First-principles data

Compound; Space group; Functional; Remark; Result
IrRuSi2; Pmn2_1; DFT-PBEsol; -; calculated band gap 0.00 eV
MoB3; R-3m; PET-OMat-S (machine-learned potential); -; volume 9.2 Å³ per atom
MgLaCuP2; P3m1; r2SCANh+SOC; -; volume 20.6 Å³ per atom
AlGaPSb; Pmc2_1; DFT (LDA); doubtful: the gap is so narrow that the bands may be inverted; hole mass (harmonic mean over directions) 0.195 m_e